Simulation summary

We ran HSE06 (relaxed in HSE06) on V_O + 2H defect complex in low-density amorphous InGaZnO<sub>4</sub> (5.53 g cm⁻³) (remark: a learned potential made the glass; not checked against measurements) and found that its spread (1σ) over sites in the reaction energy per H of H<sub>2</sub> gas filling the vacancy, with charge 0 empty and 0 filled and the Fermi energy at the CBM is 0.34 eV and its spread (1σ) over sites in the reaction energy per H of H<sub>2</sub> gas filling the vacancy, with charge +2 empty and 0 filled and the Fermi energy at the CBM is 0.38 eV.